Simulation summary

[DFT-r2SCAN] ZnNi2Ge2 (P-3m1, No. 164): density = 7.95 g/cm3, energy above the convex hull of competing phases = 26 meV per atom, atomization energy per atom = 3.91 eV per atom, total DOS at the Fermi energy = 0.23 per eV per atom
[DFT-r2SCAN] Zr2GeAs3 (Pmc2_1, No. 26): density = 6.98 g/cm3, energy above the convex hull of competing phases = 25 meV per atom, atomization energy per atom = 4.88 eV per atom, total DOS at the Fermi energy = 0.21 per eV per atom
[DFT-r2SCAN] Sn2LiN3 (Cmc2_1, No. 36): density = 5.62 g/cm3, energy above the convex hull of competing phases = 35 meV per atom, atomization energy per atom = 3.87 eV per atom
[r²SCAN+rVV10] Bi3Tl3Ca2 (Pmmm, No. 47): density = 9.33 g/cm3, energy above the convex hull of competing phases = 43 meV per atom, atomization energy per atom = 2.83 eV per atom, total DOS at the Fermi energy = 0.38 per eV per atom